Computed values

RPBE + a Boltzmann size-effect model run on YRu2Si2 (I4/mmm), averaged over orientations, single crystal with fully diffuse surfaces (remark: not checked against measurements; its bulk resistivity comes from a calculation that missed its lab check) finished: electrical resistivity as a 5 nm thin film at 295 K = 31.0 micro-ohm cm, electrical resistivity as a 10 nm thin film at 295 K = 24.1 micro-ohm cm, electrical resistivity as a 20 nm thin film at 295 K = 20.5 micro-ohm cm, electrical resistivity as a 50 nm thin film at 295 K = 18.4 micro-ohm cm
ωB97M-V/C-PCM//B3LYP-D4 run on the aqueous cleavage of the Si-O bond of Si(CH3)3-OSi(CH3)2(OSi(CH3)3) by OH⁻, 3 further explicit waters, etchant at 1 mol/L, associative path (remark: this method missed its lab check) finished: maximum Gibbs energy rise from the reactants or any minimum to a later transition state at 25 °C = 85.7 kJ mol⁻¹, log10 of the Eyring rate constant per bond (s⁻¹) at 25 °C and 1 M etchant = -2.2
rev-vdW-DF2 run on SiHCl3 on the Si-terminated (111) surface of CoSi2 precovered with 9.0 Cl/nm², 1.12 nm² cell (remark: the surface itself rearranges; may include a further rebuilding of the surface) finished: net adsorbate charge (Bader partitioning of the electron density) = 0.01 e, ΔΦ (after minus before adsorption) = -0.25 eV, highest-frequency harmonic mode of the adsorbate = 2234 1/cm
PBEsol + Landauer transport run on Cl substituting for Sc at the Σ3 (112)[1-10] symmetric tilt grain boundary in L12 Al3Sc, 1.22 solute atoms per nm² (remark: the same calculation in r2SCAN missed its lab check on pure metals' clean boundaries; may not be converged) finished: added area-specific resistance vs. the undoped boundary = 0.14 fΩ m², area-normalized resistance = 1.88 fΩ m², 1 − T̄ (T̄ = mean electron transmission probability) = 51.4 %, Landauer–Büttiker conductance per unit area = 0.2741 ×10¹⁵ S/m²
LAK on r²SCAN geometries run on amorphous In-Zn oxide (In:Zn = 1:3), O atom (bonded to 4 Zn; 3.20 Å from the defect) at an O vacancy (charge 0; the missing O was bonded to 1 In and 3 Zn; nearest metals Zn at 1.6 Å, Zn at 1.8 Å, In at 1.9 Å, Zn at 3.1 Å and Zn at 3.2 Å) (remark: such values missed their lab check; a learned potential made the glass; it may ionize in a larger cell) finished: ¹⁷O C_Q = -3.93 MHz
r²SCAN+rVV10 run on amorphous Al2O3 with 7.2 OH per nm², carrying the product of O-H* + Mo(NtBu)2(NMe2)2 → O-Mo(NtBu)2(NMe2)* + HNMe2, H2 adsorbed, 2.22 nm² cell (remark: not checked against measurements; one patch of a glass that a learned potential made; the precursor's own reaction is doubtful; the slab has a lower form) finished: molecular E_ads, negative for exothermic adsorption = -0.08 eV
TASK run on Si dangling bond (backed by three Si) near the interface of HfO2/SiO2 on Si(001) (model 2), 0.8 Å into the Si from interface 1, the upper (001) face of Si against SiO2 (remark: one site in one model; the same calculation in HSE06 failed its lab check) finished: ε(0/-1) − E_VBM, Si = 0.56 eV
r²SCAN-D4//ωB97X-D3(BJ) run on gas-phase dissociative electron attachment e⁻ + WF5(NEt2) → WF4(NEt2)⁻ + F (remark: not checked against measurements) finished: 0 K thermochemical threshold energy = 3.73 eV
r2SCAN run on amorphous indium zinc oxide (1:2 In:Zn) with one O replaced by F, at an O site originally bonded to Zn at 1.86 Å, Zn at 1.90 Å, Zn at 1.90 Å (remark: a learned potential made the glass; not checked against measurements; one site in one model; in a larger cell the conduction band may take its electrons) finished: (−1/+1) level's depth below the conduction band minimum = -1.39 eV
ωB97M-V//ωB97X-D3(BJ) run on gaseous [ZnCl2]2, name: zinc dichloride dimer finished: energy of the optimised cation relative to the vertically ionised molecule = -0.23 eV, anion energy change on relaxation from the neutral geometry (with rearrangement) = -1.40 eV
r2SCAN run on rutile GeO2 (P42/mnm), Si on Ge's site next to interstitial H, charge +1, atom: Ge with 6 O at 1.83 to 2.02 Å, 2.4 Å from the defect finished: Ge Bader charge q (ground state) = 2.57 e, change in Ge Bader charge relative to the perfect crystal = -0.01 e
r²SCAN on r²SCAN+rVV10 geometries run on phosphosilicate glass with one P to eight Si (modelled as Si32P4O74), reaction Si-O + HBr → Si-Br + H-O of one molecule with one Si-O bond, at one 1.61 Å bond picked as typical, with the attacked Si bonded to 4 O, and the leaving O to 2 Si at an angle of 158° to the bond (remark: not checked against measurements; the glass is a bond-switching model) finished: energy of the pre-reaction complex relative to the gas-phase molecule and the bare glass = 0.15 eV
HSE06 on r²SCAN+rVV10 geometries run on zinc blende AlN, stress-free (remark: not checked against measurements) finished: valence-band-edge shift from the wurtzite phase, referenced to the anions = -0.19 eV, shift of the conduction band minimum from its wurtzite-phase value, referenced to the anions = -1.27 eV
LAK on r²SCAN geometries run on a-InGaZnO4 (cooling rate 270 K/ps), O vacancy (charge +1; the missing O was bonded to 1 In and 2 Zn; nearest metals Zn at 1.7 Å, In at 1.9 Å, Zn at 2.3 Å, In at 3.3 Å and Zn at 3.3 Å) (remark: not checked against measurements; a learned potential made the glass; it may ionize in a larger cell; this form is never the stable one in HSE06) finished: root-mean-square width of the entire electron spin resonance spectrum arising from indium, gallium and hydrogen hyperfine interactions = 410.5 mT, RMS field spread σB of the whole In, Ga and H EPR hyperfine pattern about its center of gravity (largest single-nucleus contribution excluded) = 15.8 mT, normalized participation ratio of the spin density (~170-atom cell) = 0.041
HISS run on monoclinic hafnium oxide (P21/c), Hg replacing Hf (Hg_Hf), net spin 1 μB at charge +1 and 0 μB at charge 0 (remark: such values missed their lab check) finished: Eem for electron capture at q = +1 (vertical, if radiative) = 3.68 eV, E_opt (vertical), electron photoionization to the conduction band from charge 0 = 6.10 eV
HSE06 run on an O vacancy with added 2 F near the interface of HfO2/SiO2 on Si0.75Ge0.25(001) strained to Si, 0.1 Å into the amorphous SiO2 from interface 1, the upper (001) face of Si0.75Ge0.25 against SiO2 (remark: one site in one model; one charge is only metastable; this method missed its lab check) finished: trap energy ET − EV for the +2/0 transition, with respect to the Si0.75Ge0.25 valence band = -0.85 eV, trap energy ET − EV for the +1/0 transition, with respect to the Si0.75Ge0.25 valence band = -1.79 eV